Calculated properties

r2SCAN on HSE06 geometries gives the Li interstitial neighboring substitutional C on the O site (Li<sub>i</sub>–C<sub>O</sub>) in low quartz (silicon(IV) oxide) (charge 0, spin 1/2, about C1 symmetry, nucleus: O with 2 Si at 1.61 to 1.62 Å, 2.8 Å from the atom with the most spin) an eQV_zz/h at the ¹⁷O nucleus of -4.96 MHz and a Voronoi spin population of the atom of 0.030 electrons. r2SCAN gives Ni substituting for Al at the (211) twin boundary in θ-CuAl2 (1.36 solute atoms per nm²) (remark: may include another fault beside the boundary) a closest Ni-Al approach of 2.46 Å, a closest Ni-Cu approach of 2.49 Å and a GB expansion along the plane normal, referenced to the clean GB of -0.05 Å.